First-principles data

We ran PBE0 on phosphorus incorporated on the selenium sublattice (P_Se) in Tl3VSe4 (I-43m) (12.5% P) and found that its theoretical gap between filled and empty levels is 0.000 eV.

When CdHg2Te3 (P3m1) is calculated with revPBE, the theoretical gap between filled and empty levels is 0.132 eV.

We ran RPBE on a neutral copper vacancy (V_Cu) (site 1 of 2) in copper germanium selenide (Cc) (36-atom cell) and found that its theoretical gap between filled and empty levels is 0.000 eV.

We ran WC on InGa4Al2Sb7 (P1) and found that its theoretical gap between filled and empty levels is 0.000 eV.

When CdGa4As4Se (Cm) is calculated with DFT (PBEsol), the theoretical gap between filled and empty levels is 0.000 eV.

We ran rev-vdW-DF2 on a neutral Li interstitial in SnSi3Ge4 (P1) (32-atom cell) and found that its theoretical gap between filled and empty levels is 0.000 eV.

We ran DFT (LDA) on a neutral Ge vacancy (site 4 of 5) in Sn2Si3Ge5 (Cm) (30-atom cell) and found that its theoretical gap between filled and empty levels is 0.000 eV.

We ran DFT (LDA) on Sb substituting for Sn (next to 5 S and 1 Se) in Sn2S3Se (Ima2) (1 in 8) and found that its theoretical gap between filled and empty levels is 0.000 eV.

We ran PBE+D3 on a neutral As vacancy (site 2 of 3) in In5PAs3Sb (Cm) (30-atom cell) and found that its theoretical gap between filled and empty levels is 0.000 eV.

We ran hybrid DFT (HSE06) on a neutral aluminum-on-arsenic antisite (Al_As) (site 3 of 5) in ordered AlP0.375As0.625 (Pm) (32-atom cell) and found that its theoretical gap between filled and empty levels is 0.000 eV.

We ran DFT (LDA) on a neutral N interstitial in Sc2InN3 (P-3m1) (under +3% of biaxial strain in the (0001) plane ({111} on the underlying cubic axes), 24-atom cell) and found that its theoretical gap between filled and empty levels is 0.141 eV.

We ran r2SCAN+rVV10 on titanium incorporated on the antimony sublattice (Ti_Sb) in SbAlSe3 (P3m1) (25% Ti) and found that its theoretical gap between filled and empty levels is 0.000 eV.